Simulation summary

ZrO2 with the monoclinic P21/c structure, Ba acceptors on 6.25% of the cation sublattice, O-site vacancies (3.12%) providing charge compensation, in-plane cell vectors of the polar phase's (001) plane scaled by -2% biaxial strain, own orientation of lowest energy, one special quasi-random Zr30Ba2O62 cell
functional: r2SCAN+rVV10
average Bader charge of Ba: 1.53 e
average Bader charge of Zr: 2.66 e
average Bader charge of O: -1.34 e

aqueous ligand substitution [WOF3(H2O)2] + HF → [WF4(OH)(H2O)] + H2O
functional: ωB97M-V/C-PCM//B3LYP-D4 with no outer waters
remark: not checked against measurements, and ωB97M-V/SMD's mean absolute error on binding constants is 8.1 log units
common logarithm of the reaction equilibrium constant at 25 °C: -2.4